Relaxed structures from a DFT study of these cases:
- an As vacancy with added F near the interface of Al2O3 on In-terminated InAs(001)
- an As vacancy near the interface of Al2O3 on In-terminated InAs(001)

They can include metastable forms and reference structures, such as a clean host or a free molecule. Learned potentials proposed many of the starting structures, and made any amorphous part.

A periodic cell (Al62As40FH2In48O104, charge +1), relaxed in HSE06:
257
Lattice="12.2171 0 0 0 12.2171 0 -0.1269 -0.2775 28.9809" pbc="T T T"
In 3.301 5.452 0.005
O 10.155 10.002 0.004
In 2.71 0.171 0.294
In 8.957 6.127 0.525
In 6.324 8.743 0.466
In 11.949 9.007 0.474
In 6.16 2.988 0.585
In 9.268 11.815 0.617
As 1.421 4.178 1.444
As 4.479 7.311 1.631
As 1.497 10.552 1.726
As 10.762 1.324 1.883
As 4.421 1.474 1.851
As 7.433 10.584 1.971
As 7.569 4.559 2.091
As 10.653 7.38 2.051
In 0.1 5.778 3.213
In 3.02 8.945 3.165
In 9.174 2.916 3.328
In 2.893 3.001 3.323
In 9.079 9.017 3.352
In 0.102 12.056 3.374
In 5.925 12.137 3.403
In 5.933 6.012 3.452
As 7.574 1.403 4.85
As 1.537 7.415 4.764
As 4.437 10.5 4.835
As 10.725 10.508 4.803
As 1.505 1.414 4.926
As 4.442 4.436 4.932
As 10.728 4.391 4.853
As 7.562 7.508 4.904
In 9.237 12.11 6.237
In 9.132 5.92 6.318
In -0.01 8.926 6.314
In 5.932 8.954 6.343
In 6.058 2.93 6.399
In 12.142 2.871 6.446
In 2.97 12.036 6.408
In 2.969 5.986 6.456
As 7.926 10.208 7.593
As 4.473 1.414 7.914
As 7.572 4.474 7.902
As 10.704 7.374 7.868
As 1.417 10.524 7.889
As 10.573 1.379 7.956
As 1.431 4.43 7.951
As 4.516 7.496 7.991
F 7.183 11.372 8.83
In 2.991 9.093 9.429
In 12.118 12.05 9.429
In 2.938 2.926 9.462
In 9.044 2.949 9.454
In 6.053 5.944 9.499
In 12.114 5.871 9.512
In 9.239 8.829 9.473
In 5.661 0.289 9.927
As 1.481 7.489 10.851
As 10.589 10.549 10.945
As 1.394 1.383 10.98
As 4.511 4.386 10.999
As 7.576 7.479 11.015
As 10.552 4.387 11.082
As 4.39 10.595 11.123
As 7.557 1.581 11.156
In 2.944 5.969 12.405
In 0.007 9.018 12.358
In 6.039 9.034 12.526
In 9.071 12.089 12.493
In 2.877 -0.021 12.643
In 12.081 2.82 12.593
In 9.092 5.995 12.633
In 5.987 3.016 12.742
As 4.372 7.531 13.902
As 10.824 7.516 13.899
As 1.427 4.448 13.972
As 1.359 10.565 14.016
As 7.48 10.675 13.97
As 10.626 1.228 14.188
As 4.426 1.427 14.238
As 7.464 4.59 14.261
In 9.205 9.158 15.176
In 8.753 2.599 15.39
In -0.002 5.965 15.537
In 2.928 9.156 15.543
In 3.151 3.319 15.562
H 8.235 7.717 15.625
In 5.687 6.047 15.651
In 5.853 11.916 15.736
In 11.972 11.693 15.762
O 7.179 1.348 16.013
O 4.732 10.107 16.113
O 10.974 9.918 16.276
O 3.985 5.045 16.516
O 10.878 5.144 16.746
O 6.39 7.573 16.911
O 1.378 6.736 16.986
O 3.778 7.722 17.11
O 1.165 0.079 17.231
Al 5.166 8.786 17.211
O 8.314 9.812 17.278
O 2.366 2.622 17.357
O 8.917 2.668 17.428
O 1.734 9.636 17.486
Al 3.017 6.135 17.607
O 9.73 7.728 17.598
Al 7.946 8.08 17.605
Al 7.249 1.367 17.784
O 11.442 1.774 17.784
O 8.151 5.336 17.836
Al 9.789 5.954 17.757
O 5.994 0.087 17.935
Al 0.909 1.686 17.948
Al 10.711 9.202 17.863
Al 1.311 8.086 18.139
O 8.646 0.466 18.446
Al 1.844 11.153 18.391
Al 8.661 10.962 18.541
Al 8.202 3.781 18.583
O 5.701 9.64 18.605
Al 9.972 1.756 18.716
O 6.711 2.794 18.745
O 10.421 10.675 18.811
O 11.981 8.467 18.919
O 3.415 11.484 18.912
Al 2.916 3.143 18.98
O 2.599 4.881 18.959
Al 5.089 11.247 18.998
O 2.442 7.359 19.283
O 7.551 7.718 19.32
O 5.522 5.137 19.445
O 10.027 5.904 19.497
O 1.575 2.135 19.605
O 9.197 3.042 19.862
Al 6.375 6.516 19.915
O 0.774 11.541 19.879
O 8.024 10.231 19.96
O 4.218 2.653 20.094
Al 5.786 3.551 20.061
Al 6.558 9.172 20.201
Al 11.183 11.523 20.162
O 10.608 0.948 20.306
O 0.234 6.197 20.339
O 5.261 7.835 20.35
Al 1.936 5.696 20.43
O 11.537 3.408 20.464
Al 11.137 5.055 20.546
Al 3.555 7.922 20.543
Al 11.626 7.833 20.574
O 5.532 10.799 20.762
Al 9.071 6.625 20.855
Al 0.809 2.804 21.05
O 9.886 8.175 20.966
O 2.969 9.428 21.232
O 7.468 6.088 21.256
Al 1.533 -0.051 21.411
Al 10.089 2.405 21.363
Al 8.915 9.748 21.434
O 3.089 6.52 21.495
O 10.596 10.548 21.53
O 3.288 0.099 21.618
Al 4.222 1.657 21.648
O 6.691 3.596 21.584
O 1.702 4.235 21.576
O 5.92 1.1 21.659
O 10.125 5.543 21.883
O 7.346 8.822 21.935
Al 4.077 10.665 21.924
O 0.294 8.289 21.969
O 0.827 1.404 22.105
Al 6.591 11.754 22.242
O 8.767 1.69 22.349
O 8.266 11.182 22.344
Al 1.655 9.347 22.509
O 0.841 10.942 22.457
Al 7.071 2.187 22.607
Al 7.087 5.159 22.724
O 3.835 2.715 22.939
O 10.996 2.978 22.91
O 5.28 5.183 22.994
Al 4.031 6.419 22.958
Al 11.42 10.776 23.097
O 4.825 7.927 23.155
O 5.357 10.944 23.164
Al 8.977 0.212 23.439
Al 1.499 4.586 23.357
O 0.132 5.625 23.42
Al 6.533 8.167 23.382
O 10.85 0.225 23.504
O 8.469 4.361 23.52
Al 12.069 1.703 23.643
Al 10.446 4.987 23.594
O 3.015 10.409 23.595
O 7.155 0.596 23.786
Al 0.023 7.446 23.796
O 1.792 8.241 23.838
Al 4.797 3.748 23.913
O 2.846 5.579 24.036
O 7.23 6.636 23.974
O 6.351 2.871 24.184
O 11.501 9.387 24.175
O 1.073 3.143 24.269
O 10.482 6.752 24.294
Al 4.268 11.32 24.443
O 8.938 11.351 24.941
O 6.577 9.096 24.963
O 4.501 0.692 25.053
Al 8.342 3.642 25.119
Al 2.677 9.185 25.059
O 0.628 0.907 25.235
Al 6.499 1.297 25.329
O 10.081 4.153 25.328
O 4.51 4.533 25.545
Al 7.5 10.477 25.531
Al 3.418 5.964 25.714
O 0.386 7.534 25.687
Al 7.332 6.419 25.762
O 3.581 7.762 25.763
O 4.219 10.164 25.777
O 8.183 2.025 25.896
Al 1.319 2.463 25.867
Al 12 9.282 25.892
Al 10.47 6.909 26.023
O 1.446 10.16 26.004
O 7.266 4.641 26.158
Al 5.215 8.449 26.159
O 6.465 11.744 26.218
O 11.397 10.926 26.421
Al 0.69 11.788 26.407
O 5.856 6.884 26.544
O 8.766 7.117 26.488
Al 9.715 11.19 26.531
Al 4.113 1.397 26.62
O 5.651 2.255 26.706
O 2.769 2.373 26.731
Al 5.677 4.052 26.761
Al 10.917 4.039 26.853
O 10.755 8.441 26.941
O 8.453 9.97 26.918
O 0.2 3.139 27.019
O 2.317 5.665 27.062
O 11.42 5.719 27.054
Al 5.127 10.988 27.099
Al 0.773 6.605 27.159
Al 8.736 1.797 27.599
O 4.067 -0.02 27.741
O 9.506 0.215 27.702
Al 9.119 8.572 27.749
O 5.519 9.409 27.714
O 10.085 2.894 27.922
O 0.972 0.36 27.993
H 9.135 5.029 28.051
O 5.028 4.259 28.394
O 0.975 7.565 28.549
O 7.563 1.624 28.842
In 11.958 2.05 28.789
O 8.039 7.735 28.93

A periodic cell (Al62As40FH2In48O104, charge -1), relaxed in HSE06:
257
Lattice="12.2171 0 0 0 12.2171 0 -0.1269 -0.2775 28.9809" pbc="T T T"
In 3.295 5.474 0.032
In 2.679 0.171 0.32
In 6.322 8.762 0.503
In 11.948 9.013 0.547
In 6.149 3.026 0.636
In 8.952 6.15 0.58
In 9.284 11.788 0.645
As 1.403 4.203 1.456
As 4.462 7.331 1.652
As 4.394 1.49 1.847
As 1.458 10.579 1.797
As 10.751 1.33 1.887
As 7.429 10.593 1.992
As 7.552 4.598 2.133
As 10.622 7.421 2.117
In 3.008 8.964 3.222
In 9.159 2.922 3.349
In 2.887 3.024 3.347
In 0.072 5.796 3.26
In 5.893 12.15 3.41
In 5.884 6.022 3.513
In 9.066 9.066 3.465
In -0.002 12.04 3.468
As 7.559 1.404 4.81
As 1.504 7.435 4.801
As 1.486 1.417 4.909
As 10.706 4.402 4.885
As 7.51 7.536 4.929
As 4.455 10.494 4.867
As 4.447 4.4 4.979
As 10.591 10.597 4.971
In 9.109 5.978 6.34
In 12.144 8.961 6.342
In 2.955 12.047 6.404
In 8.979 -0.05 6.521
In 6.109 2.831 6.505
In 12.174 2.89 6.456
In 2.967 5.98 6.459
In 6.012 9.032 6.458
As 4.433 1.363 7.936
As 7.562 4.534 7.903
As 10.631 7.449 7.915
As 1.438 10.499 7.896
F 7.548 1.396 7.987
As 10.664 1.382 7.959
As 1.428 4.452 7.978
As 4.508 7.498 7.977
As 7.547 10.496 7.987
In 6.142 0.001 9.419
In 8.943 2.821 9.35
In 9.087 8.953 9.447
In 12.151 12.031 9.43
In 2.942 2.893 9.461
In 12.051 5.882 9.512
In 6.044 5.969 9.495
In 3.033 9.093 9.455
As 1.486 7.464 10.833
As 10.606 10.528 10.948
As 1.408 1.365 10.995
As 10.504 4.321 11.025
As 4.525 4.362 10.988
As 7.58 7.463 11.038
As 4.535 10.654 10.977
As 7.556 1.458 11.129
In 0.016 8.987 12.339
In 2.946 5.939 12.381
In 2.986 -0.066 12.529
In 6.004 9.035 12.465
In 9.11 12.075 12.495
In 12.065 2.818 12.552
In 9.111 5.942 12.588
In 5.995 2.915 12.671
As 4.378 7.506 13.887
As 10.823 7.481 13.885
As 1.419 10.551 13.949
As 7.492 10.631 13.947
As 1.425 4.422 13.961
As 10.656 1.214 14.197
As 4.436 1.381 14.225
As 7.461 4.529 14.208
In 9.216 9.129 15.148
In 8.758 2.568 15.372
In 3.158 3.279 15.525
In -0.001 5.941 15.521
In 2.946 9.135 15.498
In 5.711 6.01 15.604
H 8.257 7.693 15.671
In 12.021 11.643 15.693
In 5.884 11.875 15.703
O 7.194 1.315 16.012
O 4.732 10.08 16.122
O 10.99 9.897 16.26
O 3.996 5.01 16.487
O 10.903 5.133 16.77
O 6.378 7.535 16.909
O 1.383 6.707 16.985
O 3.761 7.697 17.139
O 1.157 0.068 17.221
Al 5.157 8.75 17.209
O 2.377 2.608 17.348
O 8.313 9.793 17.272
O 8.921 2.647 17.422
O 1.74 9.625 17.474
Al 3.023 6.093 17.559
O 9.741 7.715 17.612
Al 7.95 8.055 17.571
Al 7.257 1.341 17.776
O 11.457 1.805 17.815
O 8.164 5.322 17.84
Al 9.802 5.943 17.762
Al 10.724 9.188 17.845
O 6.008 0.059 17.934
Al 0.919 1.677 17.936
Al 1.334 8.07 18.123
O 8.657 0.447 18.449
Al 1.845 11.141 18.373
Al 8.663 10.941 18.53
Al 8.21 3.761 18.571
O 5.688 9.613 18.605
Al 9.976 1.746 18.714
O 6.72 2.772 18.741
O 10.423 10.654 18.804
O 2.612 4.877 18.947
O 11.994 8.451 18.903
O 3.413 11.477 18.909
Al 2.927 3.137 18.964
Al 5.087 11.227 18.982
O 2.413 7.358 19.321
O 7.55 7.707 19.302
O 5.531 5.117 19.436
O 10.03 5.89 19.505
O 1.59 2.13 19.602
O 9.203 3.033 19.861
Al 6.381 6.501 19.895
O 0.773 11.535 19.869
O 8.023 10.22 19.956
O 4.224 2.641 20.083
Al 5.795 3.533 20.051
Al 11.182 11.51 20.149
Al 6.561 9.152 20.185
O 10.606 0.933 20.309
O 0.23 6.178 20.344
O 5.265 7.814 20.35
Al 1.943 5.706 20.413
O 11.539 3.392 20.495
Al 3.559 7.91 20.547
Al 11.136 5.039 20.555
Al 11.631 7.82 20.553
O 5.532 10.79 20.755
Al 9.073 6.61 20.856
Al 0.829 2.802 21.043
O 9.889 8.16 20.962
O 7.467 6.073 21.246
O 2.976 9.421 21.228
Al 1.528 -0.05 21.398
Al 10.089 2.389 21.366
Al 8.916 9.734 21.425
O 3.1 6.504 21.498
O 10.593 10.538 21.519
O 3.283 0.095 21.608
Al 4.223 1.649 21.637
O 6.691 3.58 21.579
O 1.711 4.236 21.57
O 5.918 1.087 21.656
O 10.115 5.521 21.888
O 0.293 8.287 21.948
O 7.348 8.805 21.927
Al 4.075 10.663 21.915
O 0.822 1.403 22.102
Al 6.589 11.738 22.234
O 8.761 1.67 22.345
O 8.264 11.164 22.346
O 0.838 10.94 22.443
Al 1.651 9.343 22.491
Al 7.069 2.173 22.609
Al 7.082 5.142 22.715
O 3.827 2.707 22.925
O 10.973 2.971 22.935
O 5.279 5.164 22.998
Al 4.034 6.405 22.963
Al 11.417 10.769 23.084
O 4.827 7.913 23.154
O 5.352 10.934 23.158
Al 8.971 0.195 23.444
Al 1.508 4.587 23.355
O 0.136 5.62 23.415
Al 6.534 8.153 23.375
O 10.843 0.214 23.496
O 8.453 4.335 23.521
Al 12.062 1.699 23.645
Al 10.448 4.966 23.596
O 3.008 10.407 23.587
O 7.15 0.578 23.784
Al 0.023 7.442 23.795
O 1.788 8.237 23.816
Al 4.787 3.729 23.915
O 2.851 5.577 24.046
O 7.232 6.62 23.958
O 6.336 2.847 24.177
O 11.498 9.382 24.159
O 1.074 3.142 24.262
O 10.48 6.739 24.283
Al 4.263 11.306 24.439
O 8.929 11.339 24.95
O 4.482 0.679 25.044
O 6.57 9.082 24.954
Al 8.336 3.63 25.126
Al 2.651 9.183 25.053
O 0.605 0.912 25.233
Al 6.487 1.283 25.327
O 10.068 4.159 25.335
O 4.495 4.501 25.545
Al 7.486 10.466 25.53
Al 3.44 5.965 25.731
Al 7.3 6.391 25.748
O 0.4 7.549 25.674
O 3.551 7.77 25.76
O 4.209 10.153 25.771
O 8.176 2.011 25.891
Al 1.307 2.464 25.867
Al 11.979 9.28 25.885
Al 10.431 6.891 26.009
O 1.427 10.17 25.986
Al 5.191 8.442 26.147
O 7.245 4.62 26.158
O 6.442 11.729 26.211
O 11.378 10.927 26.416
Al 0.67 11.791 26.41
O 5.791 6.844 26.474
O 8.729 7.085 26.477
Al 4.098 1.371 26.621
Al 9.694 11.17 26.554
O 5.633 2.231 26.692
O 2.759 2.354 26.719
Al 5.657 4.02 26.768
Al 10.911 4.042 26.861
O 10.709 8.436 26.878
O 8.423 9.953 26.92
O 0.198 3.151 27.018
O 11.419 5.726 27.029
O 2.319 5.683 27.071
Al 0.768 6.622 27.149
Al 5.111 10.967 27.106
Al 8.721 1.796 27.607
O 4.043 -0.046 27.739
O 9.456 0.197 27.715
Al 9.105 8.559 27.743
O 5.511 9.383 27.706
O 10.084 2.88 27.909
O 0.959 0.362 27.99
H 9.21 5.055 28.116
O 5.01 4.258 28.391
O 0.934 7.606 28.525
O 7.529 1.686 28.826
In 11.969 2.074 28.816
O 8.016 7.728 28.91
O 10.039 9.715 28.947

A periodic cell (Al62As40FH2In48O104, net moment 1 μB), relaxed in HSE06:
257
Lattice="12.2171 0 0 0 12.2171 0 -0.1269 -0.2775 28.9809" pbc="T T T"
In 3.305 5.449 0.006
In 2.704 0.187 0.294
In 8.957 6.129 0.53
In 6.327 8.748 0.474
In 11.953 9.012 0.494
In 6.16 3.003 0.601
In 9.281 11.807 0.627
As 1.421 4.178 1.434
As 4.479 7.313 1.626
As 1.502 10.562 1.725
As 4.417 1.483 1.847
As 10.766 1.328 1.877
As 7.432 10.59 1.97
As 7.571 4.571 2.1
As 10.651 7.382 2.055
In 0.099 5.776 3.218
In 3.021 8.948 3.167
In 9.174 2.914 3.332
In 2.889 3.005 3.322
In 9.076 9.02 3.36
In 0.103 12.063 3.374
In 5.921 12.144 3.403
In 5.929 6.023 3.459
As 7.571 1.405 4.844
As 1.536 7.416 4.757
As 4.435 10.506 4.83
As 10.729 10.511 4.796
As 1.504 1.42 4.926
As 4.438 4.441 4.927
As 10.726 4.391 4.853
As 7.558 7.516 4.912
In 9.24 12.112 6.228
In 9.128 5.919 6.323
In -0.011 8.926 6.312
In 5.924 8.962 6.349
In 6.053 2.93 6.395
In 2.97 12.039 6.41
In 12.137 2.872 6.451
In 2.966 5.989 6.454
As 7.931 10.207 7.581
As 4.474 1.415 7.91
As 1.432 4.431 7.949
As 7.565 4.472 7.9
As 10.703 7.376 7.865
As 1.416 10.525 7.886
As 10.57 1.375 7.954
As 4.513 7.495 7.989
F 7.206 11.396 8.812
In 2.989 9.092 9.426
In 12.12 12.051 9.43
In 2.937 2.923 9.464
In 9.042 2.947 9.451
In 6.046 5.94 9.501
In 12.111 5.871 9.511
In 9.233 8.83 9.473
In 5.667 0.285 9.921
As 1.478 7.489 10.852
As 10.586 10.55 10.945
As 1.394 1.383 10.981
As 4.507 4.386 11.006
As 7.572 7.474 11.012
As 10.549 4.385 11.077
As 4.394 10.591 11.114
As 7.556 1.581 11.159
In 2.937 5.967 12.409
In 0.004 9.021 12.356
In 6.036 9.029 12.516
In 9.074 12.092 12.496
In 2.888 -0.019 12.633
In 12.074 2.817 12.589
In 9.089 5.988 12.626
In 5.986 3.015 12.744
As 4.372 7.529 13.905
As 10.822 7.511 13.897
As 1.421 4.445 13.978
As 1.366 10.566 14.008
As 7.48 10.666 13.969
As 10.629 1.225 14.197
As 4.43 1.421 14.243
As 7.465 4.59 14.267
In 9.213 9.157 15.171
In 8.753 2.596 15.388
In -0.006 5.966 15.539
In 2.928 9.152 15.532
In 3.154 3.317 15.557
In 5.682 6.041 15.649
H 8.244 7.719 15.658
In 5.859 11.907 15.732
In 11.977 11.681 15.751
O 7.183 1.342 16.019
O 4.722 10.106 16.126
O 10.98 9.906 16.281
O 3.981 5.038 16.525
O 10.876 5.152 16.759
O 6.381 7.573 16.915
O 1.374 6.73 16.998
O 3.768 7.718 17.13
O 1.161 0.079 17.237
Al 5.155 8.782 17.217
O 8.303 9.822 17.275
O 2.368 2.621 17.359
O 8.918 2.667 17.432
O 1.737 9.637 17.494
Al 3.013 6.126 17.603
O 9.727 7.735 17.616
Al 7.942 8.088 17.592
Al 7.252 1.364 17.786
O 11.448 1.794 17.8
Al 9.786 5.961 17.766
O 5.999 0.084 17.945
Al 0.913 1.687 17.949
O 8.149 5.339 17.857
Al 10.718 9.199 17.868
Al 1.318 8.086 18.141
Al 1.845 11.155 18.393
O 8.651 0.467 18.454
Al 8.661 10.962 18.54
Al 8.204 3.778 18.587
O 5.689 9.637 18.613
Al 9.973 1.76 18.719
O 6.714 2.792 18.75
O 10.42 10.672 18.814
O 11.986 8.464 18.924
O 3.413 11.492 18.923
Al 2.92 3.144 18.978
O 2.599 4.881 18.963
Al 5.087 11.247 18.999
O 2.431 7.359 19.303
O 7.547 7.726 19.313
O 5.519 5.136 19.447
O 10.033 5.91 19.506
O 1.583 2.134 19.609
O 9.203 3.047 19.868
Al 6.38 6.516 19.904
O 0.773 11.542 19.882
O 8.024 10.233 19.962
O 4.22 2.652 20.093
Al 5.787 3.551 20.06
Al 6.559 9.169 20.196
Al 11.182 11.523 20.161
O 10.608 0.947 20.311
O 0.234 6.193 20.348
Al 1.939 5.703 20.431
O 5.264 7.83 20.355
O 11.542 3.405 20.48
Al 11.138 5.051 20.549
Al 3.558 7.92 20.548
Al 11.628 7.828 20.573
O 5.534 10.802 20.765
Al 9.075 6.622 20.863
O 9.887 8.173 20.973
Al 0.821 2.806 21.05
O 7.47 6.085 21.25
O 2.973 9.429 21.233
Al 1.533 -0.048 21.411
Al 10.091 2.404 21.368
Al 8.916 9.746 21.432
O 3.094 6.519 21.501
O 10.596 10.548 21.529
O 3.287 0.101 21.621
Al 4.223 1.657 21.646
O 6.692 3.594 21.583
O 1.709 4.237 21.577
O 5.92 1.099 21.66
O 10.124 5.535 21.888
O 7.348 8.82 21.934
Al 4.077 10.667 21.924
O 0.295 8.29 21.966
O 0.826 1.406 22.107
Al 6.59 11.751 22.239
O 8.767 1.687 22.349
O 8.266 11.18 22.345
Al 1.655 9.348 22.505
O 0.842 10.944 22.456
Al 7.073 2.186 22.608
Al 7.087 5.155 22.719
O 3.832 2.717 22.935
O 10.988 2.981 22.925
O 5.283 5.179 22.996
Al 4.036 6.418 22.962
Al 11.42 10.777 23.094
O 4.827 7.925 23.159
O 5.358 10.942 23.165
Al 8.977 0.21 23.44
Al 1.508 4.588 23.358
O 0.138 5.624 23.42
Al 6.536 8.165 23.379
O 10.849 0.225 23.502
O 8.464 4.351 23.518
Al 12.068 1.705 23.646
Al 10.455 4.978 23.595
O 3.015 10.41 23.593
O 7.157 0.592 23.785
Al 0.026 7.445 23.796
O 1.795 8.241 23.83
Al 4.796 3.744 23.913
O 2.852 5.58 24.04
O 7.236 6.633 23.964
O 6.346 2.863 24.181
O 11.501 9.387 24.169
O 1.078 3.144 24.265
O 10.485 6.748 24.288
Al 4.268 11.318 24.443
O 8.938 11.348 24.942
O 4.497 0.691 25.047
O 6.578 9.093 24.958
Al 8.345 3.64 25.12
Al 2.672 9.185 25.057
O 0.624 0.91 25.229
Al 6.499 1.294 25.327
O 10.08 4.159 25.329
O 4.509 4.524 25.544
Al 7.498 10.475 25.528
Al 3.429 5.966 25.72
O 0.393 7.54 25.68
Al 7.326 6.412 25.753
O 3.573 7.767 25.764
O 4.218 10.162 25.775
O 8.186 2.022 25.892
Al 1.32 2.464 25.865
Al 11.995 9.282 25.888
Al 10.46 6.904 26.016
O 1.442 10.164 25.994
O 7.264 4.637 26.153
Al 5.21 8.448 26.153
O 6.46 11.741 26.212
O 11.393 10.928 26.415
Al 0.686 11.789 26.402
O 5.838 6.871 26.514
O 8.757 7.108 26.48
Al 9.711 11.183 26.537
Al 4.113 1.392 26.618
O 5.651 2.249 26.697
O 2.771 2.37 26.724
Al 5.678 4.043 26.759
Al 10.918 4.042 26.855
O 10.742 8.441 26.916
O 8.445 9.964 26.915
O 0.203 3.147 27.01
O 11.421 5.724 27.046
O 2.319 5.669 27.059
Al 5.126 10.983 27.1
Al 0.775 6.611 27.153
Al 8.736 1.799 27.601
O 4.067 -0.024 27.737
O 9.488 0.208 27.704
Al 9.118 8.569 27.745
O 5.523 9.402 27.707
O 10.091 2.888 27.915
O 0.972 0.364 27.98
H 9.15 5.032 28.056
O 5.034 4.261 28.388
O 0.968 7.583 28.535
O 7.557 1.649 28.836
In 11.976 2.061 28.795
O 8.035 7.732 28.918
O 10.035 9.722 28.968
